First-principles data

1. AlN (aluminum nitride), Ge-Ca pair (Ge_Al–Ca_Al), charge +1, spin 1/2, about C1 symmetry, nucleus: Al with 4 N at 1.86 to 1.90 Å, 1.9 Å from the atom with the most spin, the lower in isotropic coupling's size of 2 such: hybrid DFT (HSE06) (remark: the isotropic part lacks core polarization) smallest-magnitude principal component of A(²⁷Al) -25.8 MHz, aluminum-27 A-tensor principal value ranked second by magnitude -27.8 MHz, aluminum-27 A-tensor principal value with the largest magnitude -28.6 MHz
2. F⁻-induced Ga–N bond scission in the GaN model cluster Ga(NH2)2(NH3)-NHGa(NH2)2(NH3) in water, 3 additional explicit water molecules, 1 M etchant, pathway in which the metal first binds the incoming group: PBE0-D3(BJ)/SMD//B3LYP-D4 (remark: this method missed its lab check; the metal has fewer neighbors than in many solids, so may react far more easily than its film; the metal may hold too few waters; ωB97M-V's barriers on metals are below measured ones; forms with a further bridge, which can be much lower, were left out) Gibbs free energy of activation ΔG‡ at 25 °C for the greatest climb from the reactants or any previously reached minimum 60.1 kJ mol⁻¹, log10 k (Eyring, per bond, k in s⁻¹, 25 °C, 1 M etchant) 2.3
3. ScCp2Cl adsorbed on Al/Sc-terminated Al3Sc(111) precovered with 2.5 (Cp) per nm², lateral cell area: 2.03 nm²: rev-vdW-DF2 (remark: this method missed its lab check on clean surfaces; an adsorbed state may be short-lived) Ead (negative = bound) -0.99 eV, change in E_ads with respect to the pristine surface (positive = less strongly bound) 0.41 eV
4. alpha-Al2O3 (R-3c), Pt on Al's site, charge -3, Pt relaxed off the site, no free-carrier scattering, 1e20 defects/cm³: HSE06 (partly with r2SCAN force constants) + T-matrix and Boltzmann transport (remark: the same calculation in r2SCAN missed its lab check on dopants that give free carriers; the defect's scattering is probably a little low) average phonon-defect scattering rate at 2 THz due to force-constant changes only 8.2 ns⁻¹, average phonon-defect scattering rate at 3 THz due to force-constant changes only 50 ns⁻¹, average phonon-defect scattering rate at 4 THz due to force-constant changes only 200 ns⁻¹, average phonon-defect scattering rate at 6 THz due to force-constant changes only 380 ns⁻¹, average phonon-defect scattering rate at 8 THz due to force-constant changes only 290 ns⁻¹, average phonon-defect scattering rate at 12 THz due to force-constant changes only 300 ns⁻¹
5. non-crystalline In-Ga oxide of metal composition In:Ga = 1:5, Ga atom (with a share of the trapped electrons; neighbours O at 1.95, 1.97 and 2.00 Å; H at 1.77 Å; nearest metal Ga at 2.52 Å; 1.34 Å from the defect) at an O vacancy holding one H (charge -1; as H on metal; the missing O was bonded to 1 In and 2 Ga; nearest metals Ga at 1.3 Å, Ga at 2.0 Å, In at 2.2 Å, Ga at 3.5 Å and Ga at 3.6 Å): DFT (r2SCAN) (remark: a learned potential made the glass; metals trap two of the electrons, and in HSE06 such forms are almost never as stable as charge +1) increase in s-electron count within the atomic sphere relative to the same atom without the defect 0.06
6. fluorinated monoclinic HfO2(-111), with 18.3 F per nm², C atom (bonded to O and Co; C-O 1.14 Å, C-Co 1.80 Å; one of 5 alike) of intact adsorbed dicobalt hexacarbonyl tert-butylacetylene, coverage 0.76 per nm²: r2SCAN on r2SCAN+rVV10 geometries (remark: the surface is metastable, as it has a lower form; a bond of the surface opens; less sure, as electrons probably drifted into a level that the hole pulls down) Bader charge of C with the core hole (hole charge included) 0.47 e, Bader electrons gained by the adsorbate upon core-hole creation (overestimates the charge transfer) 0.05
7. titanium silicate model compound Si(OH)3-OTi(OH)3 undergoing neutral Si–O hydrolysis in aqueous medium, pure water, 3 explicit water molecules added, via the associative pathway: ωB97M-V/SMD//B3LYP-D4 (remark: this method missed its lab check; includes the metal's uptake of water; the metal may hold too few waters; forms with a further bridge, which can be much lower, were left out) electronic energy of TS1 (Si–O bond formation and H transfer) relative to the separated reactants -16.0 kJ mol⁻¹, Eel(adduct intermediate) − Eel(separated reactants) -33.9 kJ mol⁻¹, relative electronic energy of TS2 (Si-O scission, separated reactants as zero) -16.5 kJ mol⁻¹, Eel(product complex) − Eel(separated reactants) -42.2 kJ mol⁻¹
8. reaction 5 Ti(C6H6)2(g) + 3 SiH4(g) → Ti5Si3(s) + 10 C6H6(g) + 6 H2(g): optB88-vdW//rev-vdW-DF2 (remark: this method missed its lab check, putting depositions too far uphill) reaction energy without zero-point or thermal corrections -6.08 eV, ΔG_rxn (200 °C, each gas at 1 bar) -10.84 eV, ΔG_rxn (300 °C, each gas at 1 bar) -11.81 eV, ΔG_rxn (400 °C, each gas at 1 bar) -12.79 eV
9. Sn on Ga's site with added H near the interface of amorphous SiO2 on β-Ga2O3(-201), 2.6 Å into the β-Ga2O3 from interface 1: HISS (remark: one site in one model; shallow levels aren't counted; includes a wider rearrangement of the stack) preferred charge state for Fermi level at VBM (β-Ga2O3) 2 e, stable charge with the Fermi level at the CBM of β-Ga2O3 0.00 e
10. Ru(0001) + 1/4 ML O (hcp hollows, 2×2), band of the rock of CH3 bonded to C (mixed with the twist of CH2 bonded to C and two Ru; the 4th highest in wavenumber of 4 such; one mode per cell) at the reacting site after the step ZnEt2 → ZnEt* + Et*, A_cell = 1.0 nm²: rev-vdW-DF2 (remark: not checked against measurements; the product may have lower forms) infrared band strength per cell for out-of-plane polarisation 0.0 km/mol
11. PtSSe/GaS (top/bottom) heterobilayer, AbbA BcA, PtSSe layer sequence S-Pt-Se from below, sites labeled bottom to top, uppercase for anions and lowercase for cations, strained to the same lattice parameter: r2SCAN+rVV10 (remark: not checked against measurements) valence band maximum with respect to the top-side vacuum level, at 0.23 of the Γ→K distance -5.496 eV, share of the VBM partial charge density in layer 1 from the bottom 43 %, share of the VBM partial charge density in layer 2 from the bottom 57 %, vacuum-aligned CBM at fractional position 0.77 along Γ→K (top-side vacuum reference) -4.116 eV, CBM weight on layer 1 from the bottom 2 %, CBM weight on layer 2 from the bottom 98 %
12. Ti atom dissolved interstitially in amorphous HfO2, defect charge +2, EF at mid-gap, mean over cells (lowest-energy site in each): HSE06 on r2SCAN geometries (remark: not checked against measurements; a learned potential made the glass; an electronic state is unsure; the glass settled further in some cells) incorporation energy relative to an isolated Ti atom -6.48 eV